Calculated properties

With r2SCAN meta-GGA, we obtain for the Y-Mg-Ir-Ga compound Y₂MgIr₃Ga₄ in P-4m2 an unscreened plasma energy of the conduction electrons of 4.31 eV, a minimum unscreened plasma energy over polarizations of 2.05 eV, a lowest bulk plasmon energy of 14.94 eV, a −ε′/ε″ (633 nm) of 0.33, a percentage of solar radiation absorbed by an opaque slab of 37 % and a visible transmittance T_vis at a film thickness of 10 nm of 29 %.